First-principles data

DFT (r2SCAN) predicts that an O vacancy with added H near the interface of orthorhombic Hf0.5Zr0.5O2(100) on amorphous SiO2 (1.8 Å into the orthorhombic Hf0.5Zr0.5O2 from interface 1) (remark: one site in one model; shallow levels aren't counted; the passivant doesn't stay bonded at the defect; a nearby site is lower; a lower state of another sort isn't counted; includes a wider rearrangement of the stack; its depth differs with its charge) has a stable charge with the Fermi level at the VBM of orthorhombic Hf0.5Zr0.5O2 of 3 e and a stable charge with the Fermi level at the CBM of orthorhombic Hf0.5Zr0.5O2 of -1 e.